* Ni2Pt8Ge (C2/m): r2SCAN plasma frequency 3.36 eV, root-mean-square Fermi velocity 2.95 ×10⁵ m/s, figure of merit ρ$_{0λ}$ 15.2 ×10⁻¹⁶ Ω m², minimum plasma energy ħω_p 3.25 eV, maximum Drude plasma frequency 3.54 eV, ρ × λ (best axis) 14.2 ×10⁻¹⁶ Ω m²
* TaV$_3$C (Pnma): r2SCAN stiffness matrix element C$_{44}$ 132 GPa, stiffness matrix element C$_{55}$ 132 GPa, stiffness matrix element C$_{66}$ 135 GPa